DFT results

Task: estimate the HSE06 result for Bi2NiO6 (P42/mnm).
Answer: calculated direct band gap 0.78 eV, mass density 8.49 g/cm³ and signed distance to the hull of all other phases (positive above) 72 meV atom⁻¹

Task: estimate the r²SCAN result for Al₃O₆V (R-3).
Answer: bulk modulus B 250 GPa

Q: What does r²SCAN+rVV10 give for KMo3Si6N12 (P-62m)?
A: The V/N is 12.3 Å³/atom.

Task: estimate the r²SCAN result for Mg2Co2SnGe (P4/nmm).
Answer: mass density 5.83 g/cm³, signed distance to the hull of all other phases (positive above) 63 meV atom⁻¹, atomisation energy per atom 3.45 eV per atom and density of states at the Fermi level 0.38 per eV per atom

Q: What does r²SCAN give for CoMnPdSn (F-43m)?
A: The calculated bandgap is 0.00 eV.

Task: estimate the HSE06 result for ClCs₂LaO₁₂Sb₄ (R-3).
Answer: calculated bandgap 3.91 eV

Q: What does r²SCAN+rVV10 give for BaGaLiN₂ (P2₁/c)?
A: The mass density is 5.54 g/cm³, the signed distance to the hull of all other phases (positive above) is 43 meV atom⁻¹ and the atomisation energy per atom is 4.01 eV per atom.

Experimentally, TiO2 (rutile, P42/mnm) has a mean surface energy of 2.2 J/m² (anhydrous surface).
Task: estimate the r²SCAN result for a (1 0 1) slab of titanium dioxide (P2₁/m) (remark: perhaps lowered by a distortion).
Answer: surface energy 0.37 J/m²

Q: What does HSE06 give for Ra2InSb2F (P42/mcm)?
A: The calculated direct band gap is 1.58 eV and the calculated energy gap including spin-orbit interaction is 1.20 eV.

Task: estimate the r²SCAN+rVV10 result for bismuth disulfide (P2₁/c).
Answer: mass density 6.40 g/cm³, signed distance to the hull of all other phases (positive above) 57 meV atom⁻¹ and atomisation energy per atom 3.22 eV per atom

Q: What does r²SCAN, against HSE06's band edges give for P on Te's site in MgBeTe2 (I-42d)?
A: The phosphorus acceptor binding energy relative to the top of the valence band is 0.63 eV and the depth ΔE of the deepest defect level from the closer of E_c and E_v is 0.63 eV.

Task: estimate the HSE06 result for Pd6AsS (C2).
Answer: calculated bandgap 0.00 eV

Task: estimate the r²SCAN result for L10 PdAu (P4/mmm).
Answer: mass density 15.59 g/cm³, signed distance to the hull of all other phases (positive above) 16 meV atom⁻¹, atomisation energy per atom 3.86 eV per atom and density of states at the Fermi level 0.48 per eV per atom

Task: estimate the r²SCAN result for NaNdS₂ (R-3m).
Answer: V/N 24.5 Å³/atom

Task: estimate the r²SCAN result for a (10-14) slab of B₄Hf₂N₃Sc₃ (P3m1).
Answer: surface energy 2.08 J/m²

Task: estimate the r²SCAN result for C₂LiS₂TaZr₂ (P6₃mc) (no spin).
Answer: mass density 6.62 g/cm³, atomisation energy per atom 6.55 eV per atom and density of states at the Fermi level 0.111 per eV per atom

Task: estimate the r²SCAN result for GaLi₂N₄ScSr₂ (P2₁).
Answer: shear modulus of elasticity 59 GPa and elastic modulus 145 GPa

As measured, LaMg2Ni9 (R-3m) has a density of 7.11 g/cm³.
Task: estimate the r²SCAN result for LaMg₂Ni₉ (R-3m).
Answer: mass density 7.39 g/cm³, signed distance to the hull of all other phases (positive above) 8 meV atom⁻¹, atomisation energy per atom 4.30 eV per atom and density of states at the Fermi level 0.67 per eV per atom

Experiment gives LiSr4B3N6 (Im-3m) a density of 3.797 g/cm³ (cubic, X-ray density).
Q: What does r²SCAN give for LiSr4B3N6 (Im-3m)?
A: The mass density is 3.81 g/cm³, the signed distance to the hull of all other phases (positive above) is -39 meV atom⁻¹ and the atomisation energy per atom is 5.28 eV per atom.

Task: estimate the derived from HSE06, and from the study of self-trapping (r²SCAN+rVV10, with the carrier's self-interaction removed), with any spin-orbit correction result for F₃H₂NZn₂ (P2₁/m).
Answer: calculated E_g (incl. any SOC shift) − STH level depth 2.39 eV

Task: estimate the r²SCAN result for the (001) surface of Ti3B4 (Immm).
Answer: electron work function 3.67 eV

Q: What does r²SCAN give for the (112) surface of Ba3SiO5 (I4/mcm)?
A: The surface energy is 0.78 J/m².

Q: What does r²SCAN+rVV10 give for ClGa₂HP₂ (P2₁/m)?
A: The magnetic moment per atom is 0.00 μB per atom.

Task: estimate the r²SCAN result for Ag₈B₇GdHg₁₅Se₃₂Zn (P-4).
Answer: V/N 24.6 Å³/atom